Computed values

## Hf3Fe2Ni [P4/mmm], neutral Ni antisite on the Fe site, 24-atom cell, chemical potentials of the pure elements
r2SCAN results
defect formation enthalpy ΔH_f: -0.5 eV

## covellite CuS [P63/mmc], neutral Cu vacancy (3-fold site), 36-atom cell, S-rich
TM results
remark: doubtful: it includes the strain energy of another functional's geometry
defect formation enthalpy ΔH_f: 0.3 eV

## ordered Hf0.5Zr0.5Sb0.5As0.5 [P63mc], neutral vacancy on the Sb sublattice, 32-atom cell, chemical potentials of the pure elements
PET-MAD-S 1.6 (machine-learned potential) results
defect formation enthalpy ΔH_f: 3.5 eV

## Mg3AuN [Pm-3m], neutral vacancy on the N sublattice, 40-atom cell, chemical potentials of the pure elements
HSE06 results
remark: doubtful: it includes the strain energy of another functional's geometry
defect formation enthalpy ΔH_f: 1.0 eV

## ZrNbMoIr [F-43m], neutral Zr antisite on the Ir site, 32-atom cell, chemical potentials of the pure elements
HSE06 results
remark: doubtful: it includes the strain energy of another functional's geometry
defect formation enthalpy ΔH_f: 3.1 eV

## ordered Hg0.5Zn0.5Se [Pmn21], neutral vacancy on the Zn sublattice, 32-atom cell, chemical potentials of the pure elements
HSE06 results
remark: doubtful: it includes the strain energy of another functional's geometry
defect formation enthalpy ΔH_f: 3.8 eV

## Sc5Se4S [I4/m], neutral Sc-on-Se antisite, 30-atom cell, from the pure elements
PET-MAD-S 1.6 (machine-learned potential) results
defect formation enthalpy ΔH_f: 6.2 eV

## HgZn5S3Se3 [Pmm2], neutral Hg antisite on the S site (site 3 of 3), 24-atom cell, chemical potentials of the pure elements
SevenNet-0+D3(BJ) (machine-learned potential) results
defect formation enthalpy ΔH_f: 2.3 eV

## Ba2Pt3CuGe4 [P-4m2], neutral Pt-on-Ge antisite (site 2 of 3), 30-atom cell, from the pure elements
HSE06 results
remark: doubtful: it includes the strain energy of another functional's geometry
defect formation enthalpy ΔH_f: 0.9 eV

## Pd7BiAs2 [Fmmm], neutral Pd-on-As antisite, 30-atom cell, from the pure elements
PET-OMat-S (machine-learned potential) results
remark: doubtful
defect formation enthalpy ΔH_f: 1.6 eV

## Na5HCl4 [I4/mmm], neutral F interstitial, 30-atom cell, from the pure elements
PBEsol+D3(BJ) results
remark: doubtful: it includes the strain energy of another functional's geometry
defect formation enthalpy ΔH_f: -0.7 eV

## Ca2Y3S6 [C2/m], neutral Xe in an interstitial position, 33-atom cell, chemical potentials of the pure elements
r2SCAN results
defect formation enthalpy ΔH_f: 3.9 eV

## ordered SnSe1.5Te0.5 [Pm], neutral Te antisite on the Sn site (next to 5 Se and 1 Te), 24-atom cell, chemical potentials of the pure elements
r2SCAN+D3(BJ)-ATM results
defect formation enthalpy ΔH_f: 1.2 eV

## K3Pt2O4 [Cmcm], neutral Pt vacancy (site 1 of 2), 36-atom cell, from the pure elements
PBEsol results
defect formation enthalpy ΔH_f: 2.1 eV

## Sc4SnC2Sb [P-6m2], neutral vacancy on the Sc sublattice (site 1 of 2), 32-atom cell, chemical potentials of the pure elements
PET-MAD-S 1.6 (machine-learned potential) results
defect formation enthalpy ΔH_f: 4.9 eV

## Co6ZrSi4 [P-6m2], neutral vacancy on the Co sublattice (12-fold site), 33-atom cell, chemical potentials of the pure elements
LDA results
remark: doubtful: it includes the strain energy of another functional's geometry
defect formation enthalpy ΔH_f: 1.9 eV